Simulation summary

When LuBiAl2O6 (R3, #146) is calculated with SevenNet-0 (machine-learned potential), the modulus of rigidity (Hill average) is 85.48 GPa, the E_Hill is 213.8 GPa, the highest Γ-point phonon frequency of the simulation cell is 712.8 cm^-1, the E_mix (ref. BiAlO3 and LuAlO3, both R3c) is 21.66 meV atom⁻¹, the νH is 0.250 and the aggregate compressional wave velocity VP is 5.586 km s⁻¹.
When neutral Cd on the Zn site (Cd_Zn) (site 3 of 4) in ordered Cd0.5Zn0.5S0.75Se0.25 (P3m1, #156) (48-atom cell, chemical potentials of the pure elements) is calculated with GGA-PBEsol, the formation energy is 0.2 eV.
We ran PBE+D3 on a (111)-oriented surface of 3C-Ag (4.7 Å thick film) (remark: doubtful: it includes the strain energy of another functional's geometry) and found that its surface energy per unit area is 1.3 J/m2. In the lab, Ag (Fm-3m) shows a mean surface energy of 1.14 J/m² (crystal-vapour).
We ran HSE06@PBE on a sheet of BiSbTe3 (R3m) (2 layers) and found that its theoretical E_gap is 0.7 eV.
We ran GGA-PBE on the (11-20) surface of RuNiAl6 (P-6m2) (10.4 Å film) and found that its DOS near EF (about ±0.2 eV) is 0.309 states/eV per atom.
We ran PBE+D3 on CdInAlO4 (R3m) and found that its harmonic average of the effective mass of holes over crystal directions is 2.686 m_0.
When a (11-20)-oriented surface of SiWN2 (P3m1, #156) (4.3 Å thick film) is calculated with GGA-PBE, the surface energy per unit area is 2.1 J/m2.
We ran r2SCAN meta-GGA on the neutral Sb vacancy (V_Sb) (site 1 of 2) in a sheet of GeSb2Te4 (cell size N_atoms = 28) (remark: doubtful) and found that its work function φ is 5.1 eV.
We ran GGA-PBE on substitutional Pd (Pd_Ir) in fcc Ir (1 out of 27) and found that its length of lattice vector a is 3.874 angstrom, its average nearest-neighbor distance at the 12-coordinate dopant site is 2.761 angstrom and its volume change per atom is 0.152 %.
When the (100) surface of YAl3N4 (C2/m) (14.8 Å film) is calculated with GGA-PBEsol (remark: doubtful: it includes the strain energy of another functional's geometry), the surface energy per unit area is 2.2 J/m2.
When an isolated sheet of MoPtS3Se (Pm, #6) (1-layer) is calculated with optB88-vdW, the largest on-site spin moment is 0.000 μ_B.
We ran PBE+D3(BJ) on the (0001) surface of α-quartz SiO2 (P3221) (5.4 Å film) and found that its ionization potential is 8.2 eV. In the lab, SiO2 (amorphous) shows an ionisation energy of 9.4 eV.
When Ag2Cu2Al (R3m) is calculated with EAM (force field), the bulk elastic modulus is 110 GPa.
We ran GGA-PBEsol on a (100)-oriented surface of ordered W0.5Mo0.5 (Cmmm, #65) (4.7 Å thick film) and found that its work function φ is 4.2 eV.
When Al4HfZrC5 (R3m, #160) is calculated with GGA-PBE, the length of lattice vector a is 3.341 angstrom and the length of lattice vector c is 41.06 angstrom.
We ran HSE06@PBE on the (11-20) surface of InAlN2 (P3m1) (8.3 Å film) and found that its electron affinity is 4.1 eV.
We ran MACE-MPA-0 (machine-learned potential) on a neutral O interstitial in PbSi5C6 (P3m1) (36-atom cell, from the pure elements) and found that its formation energy is -0.5 eV.
When Zn substituting for Al in AlN (F-43m) (6.25% Zn) is calculated with GGA-PBE, the theoretical widest gap in the density of states around EF is 3.144 eV and the theoretical occupied-unoccupied gap is 0.000 eV. Experimentally, undoped AlN (zincblende, F-43m) has a band gap of 5.34 eV.
We ran RPBE on a (11-20)-oriented surface of HfSiC2 (R3m, #160) (9.9 Å thick film) (remark: doubtful: it includes the strain energy of another functional's geometry) and found that its surface energy per unit area is 1.1 J/m2.
We ran GGA-PBE on a (11-20)-oriented surface of ordered ZnS0.8Se0.2 (R3m, #160) (5.8 Å thick film) and found that its ionization potential is 6.0 eV.
We ran r2SCAN meta-GGA on Be2YNbSi2 (P-3m1, #164) and found that its DOS near EF (about ±0.4 eV) is 0.228 states/eV per atom.
When Co2BrCl5 (Amm2) is calculated with HSE06 hybrid DFT (remark: doubtful: it includes the strain energy of another functional's geometry), the E_mix (ref. CoCl3 and CoBr3, both P63/mcm) is 0.416 meV atom⁻¹.
When a (11-20)-oriented surface of ordered CdS0.5Se0.5 (P3m1, #156) (6.4 Å thick film) is calculated with GGA-PBE, the ionization potential is 5.9 eV.
When a neutral Se-on-W antisite (site 1 of 3) in W2SSe3 (P-6m2) (36-atom cell, from the pure elements) is calculated with DFT-LDA (remark: doubtful: it includes the strain energy of another functional's geometry), the formation energy is 4.9 eV.
When N incorporated on the B sublattice (N_B) in LaB12 (Fm-3m, #225) (8.33% N-doped) is calculated with r2SCAN meta-GGA, the DOS near EF (about ±0.4 eV) is 0.098 states/eV per atom.
When a (001)-oriented surface of MgTaNbO6 (P-421m, #113) (9.2 Å thick film) is calculated with HSE06 hybrid DFT, the theoretical E_gap is 3.3 eV.
When a (110)-oriented surface of NaTl (Pm-3m, #221) (16.3 Å thick film) is calculated with vdW-DF2, the DOS near EF (about ±0.2 eV) is 0.547 states/eV per atom.
When an isolated sheet of ordered Hf0.5Zr0.5S3 (Pm, #6) (2 monolayers) is calculated with PBE0@PBE, the theoretical E_gap is 2.7 eV.
When ordered Mg0.25Cd0.75S0.25Se0.75 (R3m, #160) is calculated with SevenNet-l3i5 (machine-learned potential), the bulk elastic modulus is 47 GPa.
When SnGe2N4 (P21/m, #11) is calculated with r2SCAN meta-GGA, the bulk elastic modulus is 171 GPa.
When a neutral Cu vacancy (next to 4 Al and 8 Pt) in Pt5AgCu3Al3 (P2/m) (24-atom cell, from the pure elements) is calculated with GGA-PBEsol, the formation energy is 1.2 eV.
We ran GGA-PBEsol on Cs3KP2O6F2 (Pmn21) (remark: doubtful) and found that its harmonic average of the effective mass of holes over crystal directions is 5.623 m_0.